First-principles data

Compound; Symmetry; Case; Functional; Remark; Result
AgCuZnSiTe4; I-4; holes; r2SCAN + spin-orbit coupling; The undoped crystal's own electrons and holes change the coefficient by 10 μV/K or more up to 10¹⁹ per cm³ at 600 K and up to 10¹⁹ at 900 K, and the second set's often at heavier doping and lower temperature too. Those values, of which some even have their sign reversed, hang on the gap, and on giving electrons and holes the same relaxation time. r2SCAN usually makes a gap too narrow. HSE06 gives these bands a gap of 0.79 eV; "Seebeck coefficient at 300 K (doping 1e+18 per cm³) 356 μV/K; Seebeck coefficient at 300 K (doping 1e+19 per cm³) 199 μV/K; Seebeck coefficient at 300 K (doping 1e+20 per cm³) 102 μV/K; Seebeck coefficient at 300 K (doping 1e+21 per cm³) 39 μV/K"
monoclinic Ba3 O13 V4; C2/c, #15; electron carriers; HSE06 + spin-orbit coupling; The electrons are so heavy that they may hop rather than move in bands, which the calculation assumes; "Seebeck coefficient at 300 K (doping 1e+18 per cm³) -736 μV/K; Seebeck coefficient at 300 K (doping 1e+19 per cm³) -538 μV/K; Seebeck coefficient at 300 K (doping 1e+20 per cm³) -339 μV/K; Seebeck coefficient at 300 K (doping 1e+21 per cm³) -136 μV/K"
stannite-type Cu2ZnGeSe4; -; electron carriers; HSE06 + spin-orbit coupling; -; "Seebeck coefficient at 300 K (doping 1e+18 per cm³) -212 μV/K; Seebeck coefficient at 300 K (doping 1e+19 per cm³) -81 μV/K; Seebeck coefficient at 300 K (doping 1e+20 per cm³) -59 μV/K"
wurtzite AlN; P63mc; holes; r2SCAN + spin-orbit coupling; -; "Seebeck coefficient at 300 K (doping 1e+18 per cm³) 553 μV/K; Seebeck coefficient at 300 K (doping 1e+19 per cm³) 356 μV/K; Seebeck coefficient at 300 K (doping 1e+20 per cm³) 171 μV/K; Seebeck coefficient at 300 K (doping 1e+21 per cm³) 55 μV/K"
yavapaiite-type BaGe(PO4)2; C2/m; electrons; HSE06 + spin-orbit coupling; -; "Seebeck coefficient at 300 K (doping 1e+18 per cm³) -431 μV/K; Seebeck coefficient at 300 K (doping 1e+19 per cm³) -239 μV/K; Seebeck coefficient at 300 K (doping 1e+20 per cm³) -88 μV/K; Seebeck coefficient at 300 K (doping 1e+21 per cm³) -50 μV/K"
half-Heusler ScPdBi; F-43m; holes; r2SCAN + spin-orbit coupling; The undoped crystal's own electrons and holes change the coefficient by 10 μV/K or more up to 10¹⁹ per cm³ at 300 K, up to 10²⁰ at 600 K and up to 10²⁰ at 900 K, and the second set's often at heavier doping and lower temperature too. Those values hang on the gap, and on giving electrons and holes the same relaxation time. HSE06 gives these bands a gap of 0.24 eV; "Seebeck coefficient at 300 K (doping 1e+18 per cm³) 162 μV/K; Seebeck coefficient at 300 K (doping 1e+19 per cm³) 246 μV/K; Seebeck coefficient at 300 K (doping 1e+20 per cm³) 99 μV/K; Seebeck coefficient at 300 K (doping 1e+21 per cm³) 26 μV/K"
tetragonal ordered HgTe0.25Se0.5S0.25; I-42m, #121; electron carriers; HSE06 + spin-orbit coupling; -; "Seebeck coefficient at 300 K (doping 1e+18 per cm³) -92 μV/K; Seebeck coefficient at 300 K (doping 1e+19 per cm³) -43 μV/K"
trigonal Ca3 S2 Se1; P-3m1, #164; holes in the valence band; HSE06 + spin-orbit coupling; -; "Seebeck coefficient at 300 K (doping 1e+18 per cm³) 447 μV/K; Seebeck coefficient at 300 K (doping 1e+19 per cm³) 257 μV/K; Seebeck coefficient at 300 K (doping 1e+20 per cm³) 113 μV/K; Seebeck coefficient at 300 K (doping 1e+21 per cm³) 38 μV/K"
CaIn2O4; Fd-3m; electrons; r2SCAN + spin-orbit coupling; -; "Seebeck coefficient at 300 K (doping 1e+18 per cm³) -347 μV/K; Seebeck coefficient at 300 K (doping 1e+19 per cm³) -163 μV/K; Seebeck coefficient at 300 K (doping 1e+20 per cm³) -45 μV/K"
trigonal Ag1 Ba1 F6 In1; P312, #149; electron carriers; HSE06 + spin-orbit coupling; -; "Seebeck coefficient at 300 K (doping 1e+18 per cm³) -423 μV/K; Seebeck coefficient at 300 K (doping 1e+19 per cm³) -231 μV/K; Seebeck coefficient at 300 K (doping 1e+20 per cm³) -78 μV/K"
orthorhombic In1 O4 P1; Pnma, #62; electron carriers; HSE06 + spin-orbit coupling; -; "Seebeck coefficient at 300 K (doping 1e+18 per cm³) -379 μV/K; Seebeck coefficient at 300 K (doping 1e+19 per cm³) -191 μV/K; Seebeck coefficient at 300 K (doping 1e+20 per cm³) -57 μV/K"
tetragonal Bi1 K1 Mg1; P4/nmm, #129; holes in the valence band; HSE06 + spin-orbit coupling; -; "Seebeck coefficient at 300 K (doping 1e+18 per cm³) 441 μV/K; Seebeck coefficient at 300 K (doping 1e+19 per cm³) 243 μV/K; Seebeck coefficient at 300 K (doping 1e+20 per cm³) 65 μV/K; Seebeck coefficient at 300 K (doping 1e+21 per cm³) 31 μV/K"
CdSnSbAs; I212121; electrons; r2SCAN + spin-orbit coupling; The undoped crystal's own electrons and holes change the coefficient by 10 μV/K or more up to 10¹⁸ per cm³ at 300 K, up to 10¹⁹ at 600 K and up to 10¹⁹ at 900 K, and the second set's often at heavier doping and lower temperature too. Those values hang on the gap, and on giving electrons and holes the same relaxation time. r2SCAN usually makes a gap too narrow. HSE06 gives these bands a gap of 0.01 eV; "Seebeck coefficient at 300 K (doping 1e+18 per cm³) -85 μV/K; Seebeck coefficient at 300 K (doping 1e+19 per cm³) -70 μV/K; Seebeck coefficient at 300 K (doping 1e+20 per cm³) -48 μV/K"
triclinic Cs2 P1 Se5; P-1, #2; holes in the valence band; HSE06 + spin-orbit coupling; -; "Seebeck coefficient at 300 K (doping 1e+18 per cm³) 616 μV/K; Seebeck coefficient at 300 K (doping 1e+19 per cm³) 418 μV/K; Seebeck coefficient at 300 K (doping 1e+20 per cm³) 221 μV/K; Seebeck coefficient at 300 K (doping 1e+21 per cm³) 44 μV/K"
LaMoN3; C2/c; holes; r2SCAN + spin-orbit coupling; -; "Seebeck coefficient at 300 K (doping 1e+18 per cm³) 710 μV/K; Seebeck coefficient at 300 K (doping 1e+19 per cm³) 512 μV/K; Seebeck coefficient at 300 K (doping 1e+20 per cm³) 316 μV/K; Seebeck coefficient at 300 K (doping 1e+21 per cm³) 139 μV/K"
α-Zn2V2O7; -; holes in the valence band; HSE06 + spin-orbit coupling; -; "Seebeck coefficient at 300 K (doping 1e+18 per cm³) 636 μV/K; Seebeck coefficient at 300 K (doping 1e+19 per cm³) 438 μV/K; Seebeck coefficient at 300 K (doping 1e+20 per cm³) 244 μV/K; Seebeck coefficient at 300 K (doping 1e+21 per cm³) 87 μV/K"